formula & space group & functional & result \\
\hline
Ca2NiSi2 & C2/m & r2SCAN & stiffness coefficient c$_{46}$ 23.1 GPa \\
Ba2Pd4GaSn3 & P-4m2 & r2SCAN & principal component of the electric field gradient at the barium site -1.36 ×10²¹ V/m²; η of the EFG at Ba 0.14; Ba quadrupolar coupling constant C$_{Q}$ (absolute value) 7.74 MHz; highest NQR transition frequency for Ba 3.88 MHz; principal component of the electric field gradient at the gallium site -0.23 ×10²¹ V/m²; η of the EFG at Ga 0.00 \\